DFT results

orthorhombic Ba<sub>2</sub>SrS<sub>3</sub> (barium strontium sulfide) (No. 71) was studied in SOGGA11, where its formation energy equals -1.91 eV/atom.

rhombohedral Au<sub>2</sub>GaSb (gold gallium antimonide) (No. 166) was studied in PET-OMAD-S (machine-learned potential) (remark: doubtful: it relaxed to a cell whose proportions differ from the given one's by over 8%), where its formation energy equals -0.07 eV/atom.

monoclinic intermetallic Sr<sub>2</sub>PdPtBi<sub>2</sub> (No. 7) was studied in DFT (PBEsol), where its formation energy equals -0.72 eV/atom.

Within OFR2, tetragonal intermetallic Sc<sub>2</sub>CuAg (No. 123) is found to have a formation energy of -0.27 eV/atom.

Within SevenNet-l3i5+D3(BJ) (machine-learned potential), K2CaI4 (C2/m) (remark: doubtful: it relaxed to a cell whose proportions differ from the given one's by over 8%) is found to have a formation energy of -1.82 eV/atom.

tetragonal intermetallic ZrPt<sub>2</sub>Zn (No. 123) was studied in DFT (r2SCAN), where its formation energy equals -0.77 eV/atom.

Within PBEsol+D3(BJ), tetragonal SrGaP (strontium gallium phosphide) (No. 129) is found to have a formation energy of -0.67 eV/atom.

monoclinic MgPb<sub>3</sub>S<sub>4</sub> (magnesium lead sulfide) (No. 12) was studied in DFT (PBEsol), where its formation energy equals -0.76 eV/atom.

cubic intermetallic MgScZn<sub>2</sub> (No. 225) was studied in SevenNet-l3i5 (machine-learned potential), where its formation energy equals -0.32 eV/atom.

Within PET-OMAD-S (machine-learned potential), Zn8SSe7 (P3m1) is found to have a formation energy of -0.68 eV/atom.

tetragonal Ga<sub>2</sub>S<sub>2</sub>Te (No. 109) was studied in r2SCAN+D3(BJ) (remark: doubtful: it includes the strain energy of another functional's geometry), where its formation energy equals -0.74 eV/atom.

Within r2SCAN+D3(BJ), rhombohedral Li<sub>2</sub>SnI<sub>6</sub> (lithium tin iodide) (No. 148) is found to have a formation energy of -1.09 eV/atom.

rhombohedral intermetallic NiAgCu<sub>3</sub> (No. 160) was studied in vdW-DF-C09 (remark: doubtful: it includes the strain energy of another functional's geometry), where its formation energy equals 0.14 eV/atom.

Within hybrid DFT (HSE06), In4GaBAs6 (C222) (remark: doubtful: it includes the strain energy of another functional's geometry) is found to have a formation energy of -0.20 eV/atom.

Within DFT (r2SCAN), BaAuIn2Ge (I4mm) is found to have a formation energy of -0.60 eV/atom.

Within DFT (r2SCAN), rhombohedral Cd<sub>4</sub>PbS<sub>5</sub> (cadmium lead sulfide) (No. 160) is found to have a formation energy of -0.74 eV/atom.

trigonal HgSbP (No. 156) was studied in vdW-DF3-opt2 (remark: doubtful: it includes the strain energy of another functional's geometry), where its formation energy equals 0.12 eV/atom.

Within hybrid DFT (HSE06), Rb3VSe4 (I-43m) is found to have a formation energy of -1.13 eV/atom.

trigonal Ti<sub>2</sub>Zr<sub>3</sub>S<sub>4</sub>Se<sub>6</sub> (No. 156) was studied in hybrid DFT (HSE06) (remark: doubtful: it includes the strain energy of another functional's geometry), where its formation energy equals -1.47 eV/atom.

hexagonal MnSi<sub>2</sub> (manganese silicide) (No. 181) was studied in DFT (LDA), where its formation energy equals -0.36 eV/atom.

Within RPA@r2SCAN, rhombohedral TaS<sub>2</sub>H (No. 160) is found to have a formation energy of -1.03 eV/atom.

Within SevenNet-0 (machine-learned potential), tetragonal intermetallic ZrZn<sub>5</sub>Ga (No. 123) (remark: doubtful: it relaxed to a cell whose proportions differ from the given one's by over 8%) is found to have a formation energy of -0.09 eV/atom.

Within DFT (PBEsol), rhombohedral intermetallic SrIr<sub>2</sub>Zn (No. 166) is found to have a formation energy of -0.17 eV/atom.

tetragonal Hf<sub>2</sub>N<sub>2</sub>O (No. 139) was studied in SevenNet-0+D3(BJ) (machine-learned potential), where its formation energy equals -2.23 eV/atom.